DFT results

Calculations on Pd8AuGe2 (space group C2/m) (+1.5% isotropic strain within the (001) plane) with DFT-r2SCAN yield an average DOS within approximately ±0.4 eV of the Fermi level of 0.438 states/eV per atom, a strain energy per atom of 3.756 meV per atom and a mean in-plane stress σ∥ (positive = tensile) of 2.511 GPa.
With BEEF-vdW, we obtain for HfMn2Ga5 (space group I4/mmm) (AFM stacking of FM (110) layers) an average DOS within approximately ±0.4 eV of the Fermi level of 0.540 states/eV per atom and a maximum site-projected spin moment of 2.827 μB.
Calculations on Pb5Ge4Si7 (space group Pm) with BLYP yield an average DOS within approximately ±0.4 eV of the Fermi level of 0.219 states/eV per atom.
Calculations on AuZnAs (space group F-43m) with DFT-HSE06 yield an average DOS within approximately ±0.4 eV of the Fermi level of 0.210 states/eV per atom.
Calculations on Ni4Au2CuAgPb8 (space group C2/m) with r2SCAN+SOC yield an average DOS within approximately ±0.4 eV of the Fermi level of 0.550 states/eV per atom.
With DFT-PBEsol, we obtain for silver arsenate (space group P-43n) (-3% isotropic strain within the (001) plane) an average DOS within approximately ±0.4 eV of the Fermi level of 0.307 states/eV per atom, a strain energy per atom of 6.915 meV per atom and a mean in-plane stress σ∥ (positive = tensile) of -2.484 GPa.
Calculations on FeCoPt6Ni6 (space group Cm) with DFT-r2SCAN yield an average DOS within approximately ±0.4 eV of the Fermi level of 0.864 states/eV per atom, a spin polarisation of the electronic states near the Fermi level of -57.08 % and a maximum site-projected spin moment of 3.266 μB.
Calculations on NiPtCo6 (space group P4/nmm) (on the lattice of NiPtCu6) with DFT-PBEsol yield an average DOS within approximately ±0.4 eV of the Fermi level of 1.168 states/eV per atom, a spin polarisation of the electronic states near the Fermi level of -67.55 % and a maximum site-projected spin moment of 1.756 μB.
Calculations on WCr10 (space group C2/m) (+0.5% isotropic strain within the (010) plane) with DFT-HSE06 yield an average DOS within approximately ±0.4 eV of the Fermi level of 0.439 states/eV per atom, a strain energy per atom of 1.085 meV per atom and a mean in-plane stress σ∥ (positive = tensile) of 2.952 GPa.
Calculations on WTaSSe3 (space group C2/m) with rev-vdW-DF2 yield an average DOS within approximately ±0.4 eV of the Fermi level of 0.528 states/eV per atom.
Calculations on CdCu2O3 (space group Pmmn) with DFT-r2SCAN yield an average DOS within approximately ±0.4 eV of the Fermi level of 0.288 states/eV per atom.
With DFT-PBEsol, we obtain for YRu4Pb6 (space group I-42m) (keeping the YRu4Sn6 lattice) an average DOS within approximately ±0.4 eV of the Fermi level of 0.622 states/eV per atom.
Calculations on Tl2YBiS4 (space group Cmmm) (ordered P2/m structure with 62% unlike-atom pairs) with DFT-r2SCAN yield an average DOS within approximately ±0.4 eV of the Fermi level of 0.359 states/eV per atom.
With DFT-HSE06, we obtain for ZrTaV4 (space group I-4m2) (remark: doubtful: the average over energy may be far from the value at the Fermi level itself, and can even change the other way) an average DOS within approximately ±0.4 eV of the Fermi level of 1.232 states/eV per atom.
With DFT-r2SCAN, we obtain for Ti2NbCo6Ni3 (space group R3m) (-0.5% isotropic strain within the (11-20) plane) an average DOS within approximately ±0.4 eV of the Fermi level of 0.931 states/eV per atom, a strain energy per atom of 0.775 meV per atom and a mean in-plane stress σ∥ (positive = tensile) of -2.226 GPa.
With OFR2, we obtain for ordered ZrPtSe2.5Te1.5 (space group Pm) an average DOS within approximately ±0.4 eV of the Fermi level of 0.248 states/eV per atom.
Calculations on ordered Mg4Ag3Al0.5In0.5 (space group I4/mmm) with HISS yield an average DOS within approximately ±0.4 eV of the Fermi level of 0.255 states/eV per atom.
Calculations on LaYScGaC (space group Pmmm) (+1.6% isotropic strain within the (001) plane) with WC yield an average DOS within approximately ±0.4 eV of the Fermi level of 0.600 states/eV per atom.
Calculations on FeCoPd4Ni5 (space group Cm) (+3% isotropic strain within the (001) plane) with DFT-r2SCAN yield an average DOS within approximately ±0.4 eV of the Fermi level of 0.853 states/eV per atom, a spin polarisation of the electronic states near the Fermi level of -67.33 %, a maximum site-projected spin moment of 3.303 μB, a strain energy per atom of 16.51 meV per atom and a mean in-plane stress σ∥ (positive = tensile) of 6.772 GPa.
With DFT (LDA), we obtain for Mo3ReSe4Te4 (space group Pm) (+1% uniaxial strain along [010]) an average DOS within approximately ±0.4 eV of the Fermi level of 0.309 states/eV per atom.
With rev-vdW-DF2, we obtain for As8Te3 (space group R-3m) (under 1 GPa pressure) (remark: doubtful: the k-mesh, or the interpolation on it, may be too coarse) an average DOS within approximately ±0.4 eV of the Fermi level of 0.213 states/eV per atom.
With BEEF-vdW, we obtain for Fe5Co6In (space group Immm) (+1.6% isotropic strain within the (001) plane) an average DOS within approximately ±0.4 eV of the Fermi level of 0.777 states/eV per atom, a spin polarisation of the electronic states near the Fermi level of -58.68 % and a maximum site-projected spin moment of 2.805 μB.
With optB88-vdW, we obtain for Ir10CuPd (space group P-6m2) an average DOS within approximately ±0.4 eV of the Fermi level of 1.168 states/eV per atom.
With rev-vdW-DF2, we obtain for ordered HfS1.2Te0.8 (space group P3m1) (+2.25% biaxial strain parallel to (0001), zero out-of-plane strain) an average DOS within approximately ±0.4 eV of the Fermi level of 0.265 states/eV per atom, a strain energy per atom of 8.950 meV per atom and a mean in-plane stress σ∥ (positive = tensile) of 2.637 GPa.
Calculations on TiNb2AlC2 (space group P63/mmc) with SOGGA yield an average DOS within approximately ±0.4 eV of the Fermi level of 0.297 states/eV per atom.
With DFT-HSE06, we obtain for SrPd4O8 (space group R-3m) an average DOS within approximately ±0.4 eV of the Fermi level of 0.579 states/eV per atom.
With DFT-r2SCAN, we obtain for U2RhCd8 (space group P4/mmm) an average DOS within approximately ±0.4 eV of the Fermi level of 0.899 states/eV per atom.
Calculations on BaPb3 (space group R-3m) (+0.75% axial strain in the [0001] direction) with PBEsol+D3(BJ) yield an average DOS within approximately ±0.4 eV of the Fermi level of 0.516 states/eV per atom.
Calculations on Y7Ir2Te2 (space group Imm2) with DFT-r2SCAN yield an average DOS within approximately ±0.4 eV of the Fermi level of 0.741 states/eV per atom.
Calculations on TiVRh (space group P2/c) (under 10 GPa pressure) with optB88-vdW yield an average DOS within approximately ±0.4 eV of the Fermi level of 0.993 states/eV per atom.
With HSEsol, we obtain for ordered Co2Si0.5Ge0.5 (space group Pmc21) (keeping the Ru4SiGe lattice) an average DOS within approximately ±0.4 eV of the Fermi level of 0.193 states/eV per atom, a spin polarisation of the electronic states near the Fermi level of 28.42 % and a maximum site-projected spin moment of 1.896 μB.
Calculations on Ba2SrAl2SnSe9 (space group P-3m1) with optB88-vdW yield an average DOS within approximately ±0.4 eV of the Fermi level of 0.580 states/eV per atom.